With r2SCAN, we obtain for an Ir atom dissolved interstitially in amorphous Ta₃₆Si₁₄N₅₀ (starting positions at the largest voids, after relaxation, mean over sites) (remark: a learned potential made the glass) a net atomic charge of Ir at its resting site from Bader analysis of -0.61 e, a Bader atomic volume of Ir in the relaxed resting position of 20.2 Å^3, an Ir magmom, relaxed site of 0.0 Bohr magnetons and a first-neighbour distance of the Ir atom at its local energy minimum of 2.04 Å.
Calculations on the gas-phase dissociation SiH(NEt2)2 → Si(NEt2)2 + H with r2SCAN-D4//ωB97X-D3(BJ) (remark: not checked against measurements) yield a dissociation energy at 0 K of 2.09 eV.
With r2SCAN+rVV10, we obtain for the etch step HCl(g) → Cl (on 1 Zn) + H (on 1 O) (HCl splitting its H-Cl bond, starting over Zn and O) on adsorbate-free wurtzite-type ZnO(101̄0) (lateral cell size: 1.34 nm²) a slab HOMO energy vs. vacuum before the reaction step of -5.91 eV, an E_LUMO (slab, before reaction, vs. vacuum) of -4.68 eV and an out-of-plane dipole change per cell with the reaction products still adsorbed (relative to the surface before reaction, positive outwards) of -0.40 e Å.
With r2SCAN+rVV10, we obtain for the reaction N (adatom) + As (top layer) → N (top layer) + As (adatom) (an adatom's exchange into the top layer) on clean InAs(110) (1.57 nm² cell) (remark: not checked against measurements) a forward barrier from an intermediate state of 1.06 eV and an activation energy of the reverse reaction starting from an intermediate of 1.15 eV.
Calculations on oxygen vacancy with incorporated hydrogen near the interface between amorphous SiO₂ and the amorphous InGaZnO₄ beneath it (0.3 Å from interface 1 on the amorphous SiO₂ side) with HSE06 (remark: one site in one model; the passivant doesn't stay bonded at the defect; its depth differs with its charge) yield a total spin magnetization in charge state +3 of 0.00 Bohr magnetons, a H–O bond length, the shortest bond of the H atom, in charge state +3 of 0.980 Å and a Q(H) from IAO analysis, charge state +3 of 0.38 e.
With B2GP-PLYP-D3(BJ)//ωB97X-D3(BJ), we obtain for the dissociative attachment of a free electron to SbCl₂(NCO) (gas phase, products SbCl(NCO)⁻ and Cl) (remark: not checked against measurements) a reaction threshold energy from thermochemistry at 0 K of 1.42 eV.
Calculations on an O atom (bonded to 1 In and 2 Ga; 3.47 Å from the defect) at interstitial H (charge -1; as H on metal; nearest metals In at 1.8 Å, Ga at 1.9 Å, Ga at 3.2 Å, In at 3.3 Å and Ga at 3.7 Å) in amorphous ternary oxide containing indium and gallium in a mole ratio of 1 to 2 with HSE06 on r2SCAN geometries (remark: such values missed their lab check; a learned potential made the glass; usually not the lowest form at this charge) yield a nuclear quadrupole coupling constant C_Q of ¹⁷O of 6.73 MHz.
Calculations on C trapped at a vacancy in cubic palladium in Fm3̄m (C coordinated by 5 Pd, vacancy formation energy included, C from CH₄ releasing H₂) with RPBE on rescaled r2SCAN geometries (remark: not checked against measurements; run without spin, though r2SCAN would give the crystal moments; a site further from the vacancy may bind it more) yield a solution energy E_sol excluding zero-point energy of 2.83 eV and a ZPE-corrected solution energy (ZPE from r2SCAN) of 2.28 eV.
With harmonic transition-state theory on RPBE//rev-vdW-DF2, we obtain for the dissociation of adsorbed SiCl₂N(CH₃)₂ into adsorbed N(CH₃)₂ and SiCl₂ on the Si-terminated C54 TiSi₂(111) surface a log10 of the forward rate constant in s⁻¹ at 200 °C of 8.2, a log10 of the forward rate constant in s⁻¹ at 300 °C of 9.2, a log10 of the forward rate constant in s⁻¹ at 400 °C of 9.9 and a log₁₀(k_−1/s⁻¹), reverse step, per site with θ = 1 for each reacting adsorbate, T = 300 °C of 11.9.
Calculations on SiBrI(ads) → SiI(ads) + Br(ads) on Si-terminated Mo₃Si(110) with harmonic transition-state theory on r2SCAN+rVV10//rev-vdW-DF2 (remark: the same calculation in rev-vdW-DF2 missed its lab check on barriers) yield a log10 of the forward rate constant in s⁻¹ at 200 °C of 8.5, a log10 of the forward rate constant in s⁻¹ at 300 °C of 9.3, a log10 of the forward rate constant in s⁻¹ at 400 °C of 9.8 and a log₁₀(k_−1/s⁻¹), reverse step, per site with θ = 1 for each reacting adsorbate, T = 300 °C of 8.8.
Calculations on an O atom (bonded to 2 In, 1 Ga and 1 Zn at 1.88 to 2.25 Å) in amorphous InGaZnO₄ with a low mass density of 4.75 g cm⁻³ (defect-free, melt-quenched sample 7) with LAK on r2SCAN geometries (remark: such values missed their lab check; a learned potential made the glass) yield a nuclear quadrupole coupling constant C_Q of ¹⁷O of -1.96 MHz.
Calculations on a vacancy of Ga next to a vacancy of P in zinc-blende GaP in F-43m (charge -3, spin 1/2, about Cs symmetry, nucleus: P with 4 Ga at 2.35 to 2.39 Å, 2.39 Å from the atom with the most spin, mean of 2 alike) with PBEsol on HSE06 geometries yield a local spin population from Voronoi analysis of 0.056 electrons.
With r2SCAN, we obtain for sodium substituting for hafnium in monoclinic hafnium oxide (total magnetization (μB): 1 for q = -2, 0 for q = -3) (remark: one charge is never the lowest (negative U); the host also self-traps holes; such energies were too low in their lab check) a vertical excitation energy from the VBM to the defect level, initial charge state -2 of 2.12 eV.
Calculations on the etch step (*Si)2(*SiCl)SiCl + H(g) → Si-H-Si, with the radical bridging the two atoms whose bond has parted (H• breaking the Si-Si back bond) on Si(100) 2×1 with both atoms of every dimer bearing one Cl (in-plane supercell area: 1.18 nm2) with r2SCAN+rVV10 (remark: its electronic state is in doubt) yield a product-state length of the new Si-H bond of 1.64 Å.
Calculations on L12 Ni₃Ge (r2SCAN-relaxed structure) with HSE06 yield a mean Fermi velocity v_F of 2.30 ×10⁵ m/s.
Calculations on attack by HF₂⁻(aq) on the SiON model cluster Si(OSiH₃)₂(OH)-NHSiH₃ with rupture of the Si–N bond (with 3 extra explicit water molecules and 1 M etchant, via an associative route) with r2SCAN-D4/SMD//B3LYP-D4 (remark: this method missed its lab check) yield a free energy of the pre-reaction complex with respect to the isolated reactants at 25 °C of 9.8 kJ/mol, a Gibbs free energy of the first transition state (Si-F bond formation) relative to the separated reactants at 25 °C of 49.6 kJ/mol, a Gibbs free energy change for forming the intermediate adduct from the separated reactants at 25 °C of 3.4 kJ/mol, a ΔG_TS2 relative to the free reactants (Si-N breaking, T = 25 °C) of 7.2 kJ/mol and a Gibbs free energy of the product complex relative to the separated reactants at 25 °C of -21.0 kJ/mol.